Simulation summary

Calculations on intermetallic FeCu3 (#166) with DFT (r2SCAN) yield an Im ε_inter at ħω = 3 eV of 10 and an Im ε_inter at ħω = 5 eV of 6.2.
With r²SCAN shifted to the HSE06 gap with spin–orbit coupling, we obtain for the francium lead oxide Fr2Pb2O3 (#199) a direct optical absorption coefficient α at λ = 589 nm of 1.4 per μm and an ideal solar cell efficiency for a 0.5 μm thick absorber with direct absorption only of 20.4 %.